Formula & Case & Method & Remark & Result \\
\hline
amorphous SiO2 with 4.1 OH/nm² & CF3C2H4SH adsorbed, surface cell area 1.45 nm² & transition-state theory on ωB97M-V//r²SCAN+rVV10 & not checked against measurements; one patch of a glass that a learned potential made; the slab has a lower form & Arrhenius desorption activation energy of the intact molecule at 250 °C 0.73 eV; log10 of the molecular desorption rate constant in s⁻¹ at 150 °C 8.7; log10 of the molecular desorption rate constant in s⁻¹ at 250 °C 10.4; log10 of the molecular desorption rate constant in s⁻¹ at 350 °C 11.5; log10 of the molecular desorption rate constant in s⁻¹ at 450 °C 12.2 \\
the reaction SiN* → N* + Si* on Co/Si-terminated CoSi(100) & - & r²SCAN+rVV10//rev-vdW-DF2 & not checked against measurements; the energy of spin polarization is rev-vdW-DF2's; the slab's lower magnetic state isn't used & reaction energy relative to isolated adsorbed species, without coadsorbate interactions 0.45 eV \\